- TiPuCl6 [C2/m]: r2SCAN+U+rVV10 mean Bader effective charge QB of Pu 2.05 e, mean Bader effective charge QB of Ti 1.93 e, mean Bader effective charge QB of Cl -0.66 e
- SrCoP2O8 [C2/m]: r2SCAN+U mean Bader effective charge QB of Sr 1.73 e, mean Bader effective charge QB of Co 1.80 e, mean Bader effective charge QB of P 3.87 e, mean Bader effective charge QB of O -1.41 e
- lanthanum iron oxide [P4mm]: r2SCAN+U mean Bader effective charge QB of La 2.17 e, mean Bader effective charge QB of Fe 1.89 e, mean Bader effective charge QB of O -1.36 e
- NdPdSn [P-62m]: r2SCAN mean Bader effective charge QB of Nd 1.50 e, mean Bader effective charge QB of Pd -1.18 e, mean Bader effective charge QB of Sn -0.32 e
- Cu3Se2F2 [P2_1/c]: r2SCAN mean Bader effective charge QB of Cu 0.79 e, mean Bader effective charge QB of Se -0.44 e, mean Bader effective charge QB of F -0.75 e
- AlGaV [I4/mmm]: r2SCAN mean Bader effective charge QB of V 0.48 e, mean Bader effective charge QB of Ga -1.49 e, mean Bader effective charge QB of Al 1.02 e
- LaPt4In4 [P63/mmc]: r2SCAN mean Bader effective charge QB of La 1.64 e, mean Bader effective charge QB of Pt -1.11 e, mean Bader effective charge QB of In 0.70 e
- Cu4CaSb2 [R-3m]: r2SCAN mean Bader effective charge QB of Ca 1.38 e, mean Bader effective charge QB of Cu 0.01 e, mean Bader effective charge QB of Sb -0.72 e
- IrMn3 [P6_3/mmc]: r2SCAN mean Bader effective charge QB of Mn 0.53 e, mean Bader effective charge QB of Ir -1.59 e
- SrLa3Mg4 [Pmmm]: r2SCAN mean Bader effective charge QB of Sr 1.11 e, mean Bader effective charge QB of La 0.65 e, mean Bader effective charge QB of Mg -0.77 e
- RuMn3Cu3CaO12 [R-3]: r2SCAN+U mean Bader effective charge QB of Ca 1.61 e, mean Bader effective charge QB of Cu 1.22 e, mean Bader effective charge QB of Mn 1.97 e, mean Bader effective charge QB of Ru 2.06 e, mean Bader effective charge QB of O -1.10 e
- Yb4SrSi5O17 [P2_1/m]: r2SCAN mean Bader effective charge QB of Sr 1.70 e, mean Bader effective charge QB of Yb 2.23 e, mean Bader effective charge QB of Si 3.32 e, mean Bader effective charge QB of O -1.60 e
- MgLa5Te8 [I-4]: r2SCAN+rVV10 mean Bader effective charge QB of La 1.66 e, mean Bader effective charge QB of Mg 1.61 e, mean Bader effective charge QB of Te -1.24 e
- InPd5Se [P4/mmm]: r2SCAN mean Bader effective charge QB of Pd -0.13 e, mean Bader effective charge QB of In 0.86 e, mean Bader effective charge QB of Se -0.19 e
- Au4AgBa2Ge3 [P-4m2]: r2SCAN mean Bader effective charge QB of Ba 1.34 e, mean Bader effective charge QB of Ag -0.02 e, mean Bader effective charge QB of Au -0.73 e, mean Bader effective charge QB of Ge 0.09 e
- Ir2Y2Ca [P4/mbm]: r2SCAN mean Bader effective charge QB of Ca 1.18 e, mean Bader effective charge QB of Y 1.61 e, mean Bader effective charge QB of Ir -2.19 e